Calculated properties

Calculations on Ca2FeOsO6 (space group #11) with r2SCAN meta-GGA yield an energy of formation of -2.22 eV per atom.
Calculations on VW4Re4 (space group #139) with r2SCAN meta-GGA yield a density of 18.71 g/cm³, an energy above competing phases of 57 meV/atom, a cohesive energy of 7.46 eV/atom and a states at Fermi level of 0.60 per eV per atom.
With r2SCAN meta-GGA, we obtain for OsSiSe (space group #14) a net moment of 0.00 μB per atom.
Calculations on ordered W0.8Mo0.2C (space group #187) (compare: mixture) with DFT-LDA yield a volume in LDA of 10.10 Å³ per atom and a formation energy in LDA of -0.249 eV per atom.